Computed values

Formula & Symmetry & Functional & Density [g/cc] & Average nearest-neighbor distance [angstrom] & Cell parameter a [angstrom] \\
\hline
ordered LaP$_{0.5}$As$_{0.5}$ & Fd$\bar{3}$m, no. 227 & DFT-PBEsol & 5.775 & 3.010 & 12.09 \\